Computed values

1. Ga<sub>2</sub>O<sub>3</sub> monolayer (α-In<sub>2</sub>Se<sub>3</sub> prototype), whole-layer polarization reversal at constant lattice, at s = 0 the fourfold-coordinated metal lies below and the sixfold above, s the path length counting all atoms: r²SCAN+rVV10 (remark: not checked against measurements) ΔV at s = 0.26 Å (vacuum above minus vacuum below) -2.80 V, ΔV at s = 0.52 Å (vacuum above minus vacuum below) -2.60 V, ΔV at s = 0.79 Å (vacuum above minus vacuum below) -2.25 V, ΔV at s = 1.06 Å (vacuum above minus vacuum below) -1.76 V, ΔV at s = 1.32 Å (vacuum above minus vacuum below) -1.26 V, ΔV at s = 1.62 Å (vacuum above minus vacuum below) -0.52 V